| formula | symmetry | case | method | remark | electron affinity [eV] |
|---|---|---|---|---|---|
| NaHS | No. 160 | (11-20)-oriented surface, film thickness 11.1 Å | r²SCAN+D4 | - | 1.8 |
| PtSSe | No. 8 | isolated sheet, number of layers: 1 | HSE06+D3 | doubtful | 4.1 |
| Zn3STe2 | No. 44 | (100)-oriented surface, film thickness 12.4 Å | BEEF-vdW | - | 3.9 |
| PbSnPo2 | No. 166 | (11-20)-oriented surface, film thickness 4.6 Å | DFT-HSE06 | - | 3.6 |
| SrZrPI | No. 160 | (11-20)-oriented surface, film thickness 4.0 Å | HSE12s | doubtful: this k-mesh is coarse for a metal | 2.6 |
| Ca4AlSn3 | No. 140 | (101)-oriented surface, film thickness 10.6 Å | DFT (LDA) | - | 3.3 |
| Mg2Pb3S4Se | No. 166 | (11-20)-oriented surface, film thickness 4.0 Å | optPBE-vdW | - | 3.0 |
| KPF6 | No. 148 | (11-20)-oriented surface, film thickness 7.3 Å | r²SCAN+D3(BJ)-ATM | - | 1.1 |